When Zn2LuKGe2 (P-3m1) is calculated with r2SCAN, from the Fermi surface, the mean plasma frequency is 2.19 eV.
We ran r2SCAN, from the Fermi surface on Heusler Ni2MgSb and found that its mean plasma frequency is 5.80 eV.
We ran PBEsol, from the Fermi surface on La2CI (P6_3/mmc) and found that its mean plasma frequency is 2.90 eV.
We ran r2SCAN+rVV10, from the Fermi surface on BiPd5CsS2 (P4/mmm) and found that its mean plasma frequency is 3.62 eV.